rhombohedral CsBr3 (cesium tribromide) (R-3m), (11-20) surface, slab thickness = 6.4 Å
functional: r2SCAN+D3(BJ)-ATM+SOC
remark: doubtful: it includes the strain energy of another functional's geometry
surface energy: 0.12 J/m2

monoclinic Co7Ga3(010) surface (C2/m), slab thickness = 4.0 Å
functional: DFT (PBEsol)
surface energy: 1.97 J/m2

MoRuNi (P21/m), (010) surface, 10.6 Å film
functional: r2SCAN+rVV10
remark: doubtful: it includes the strain energy of another functional's geometry
surface energy: 3.01 J/m2

orthorhombic Sr2Pb(001) surface (Pnma), slab thickness = 5.0 Å
functional: r2SCAN meta-GGA
surface energy: 0.46 J/m2

rhombohedral Ba2ZnAl(11-20) surface (R3m), slab thickness = 6.7 Å
functional: DFT (PBEsol)
surface energy: 0.55 J/m2

RbAg3Se2 (C2/m), (100) surface, 15.0 Å film
functional: HSE06 hybrid DFT
surface energy: 0.41 J/m2

tetragonal FeIr4Zn(110) surface (P4/mmm), slab thickness = 7.6 Å
functional: MACE-MPA-0 (machine-learned potential)
remark: not the ground state
surface energy: 2.33 J/m2

tetragonal ordered LaGa0.8Al0.2(101) surface (P4/mmm), slab thickness = 14.6 Å
functional: HSE06 hybrid DFT
remark: doubtful: it includes the strain energy of another functional's geometry
surface energy: 1.12 J/m2

tetragonal AgAl(100) surface (P4/nmm), slab thickness = 5.7 Å
functional: DFT (PBEsol)
surface energy: 1.14 J/m2

trigonal BaVAsO6(11-20) surface (P312), slab thickness = 7.5 Å
functional: DFT (PBEsol)
surface energy: 0.55 J/m2

trigonal HfNbWC3(11-20) surface (P3m1), slab thickness = 7.9 Å
functional: PET-MAD-S 1.6 (machine-learned potential)
surface energy: 3.30 J/m2

rhombohedral V2S3 (vanadium(III) sulfide) (R-3c), (10-11) surface, slab thickness = 9.3 Å
functional: MACE-MPA-0 (machine-learned potential)
surface energy: 0.72 J/m2

trigonal ScAu2AgGa2(11-20) surface (P-3m1), slab thickness = 8.9 Å
functional: HSE06 hybrid DFT
remark: doubtful: it includes the strain energy of another functional's geometry
surface energy: 1.10 J/m2

orthorhombic In2AlSb3(010) surface (Imm2), slab thickness = 6.8 Å
functional: PET-OMat-S (machine-learned potential)
surface energy: 0.38 J/m2

trigonal Na2ThF6(11-20) surface (P-31m), slab thickness = 5.6 Å
functional: HSE06 hybrid DFT
surface energy: 0.32 J/m2

HfCuZn (P-6m2), (11-20) surface, 10.7 Å film
functional: r2SCAN+SOC
surface energy: 1.93 J/m2